CdHfSi₂O₇ (C2, #5) by GW (G0W0@HSE06) -> computed E_g^dir 6.603 eV, 50th-percentile optical transition energy 13.83 eV
C₆Cl₄S₆Os₂ (C2/m, #12), at p = 2 GPa by DSH -> computed E_g^dir 3.812 eV
Na₃GaI₄ (I4/mmm, #139), +1.5% axial strain in the [110] direction by r2SCAN meta-GGA -> computed E_g^dir 2.337 eV
Ba₃SrNb₂O₉ (P3̄m1, #164), strained +6.75% in shear between [0001] and [112̄0] by mBJ -> computed E_g^dir 3.715 eV